Calculated properties

trigonal CaCd2As2 (P-3m1, no. 164), (0001) in-plane biaxial strain of -0.5% by PBEsol+D3 -> computed band-gap energy 0.44 eV
SrCaTiZrO6 (F-43m), on the lattice of SrCaHfZrO6 by HSE06 -> computed band-gap energy 3.73 eV
IrCoNiSi6 (I4mm) by AM05 -> computed band-gap energy 0.00 eV
orthorhombic InOF (Fddd, no. 70), shear strain of +4.5% between the [100] and [010] directions by HSE06@PBE -> computed band-gap energy 2.98 eV